Simulation summary

According to DFT (r2SCAN), MgTiN2 (space group R-3m) has a formation energy of -1.56 eV/atom.
At the DFT (r2SCAN) level, SrBe4O5 (space group Pmn21) shows a formation energy of -2.92 eV/atom.
At the DFT (r2SCAN) level, orthorhombic YTcSi2 (space group Cmcm, no. 63) shows a formation energy of -0.67 eV/atom.
At the DFT (r2SCAN) level, cubic KSbO3 (space group Fd-3m, no. 227) shows a formation energy of -1.77 eV/atom.
At the DFT (r2SCAN) level, monoclinic HfV2O7 (space group P21, no. 4) shows a formation energy of -2.91 eV/atom.
At the hybrid DFT (HSE06) level, monoclinic ordered BSe0.5S0.5 (space group P21/m, no. 11) shows a formation energy of -0.34 eV/atom.
At the DFT (r2SCAN) level, cubic HfRuIrIn (space group F-43m, no. 216) shows a formation energy of -0.70 eV/atom.
At the r2SCAN+D4 level, monoclinic B2TeO6 (space group P21/c, no. 14) shows a formation energy of -1.84 eV/atom.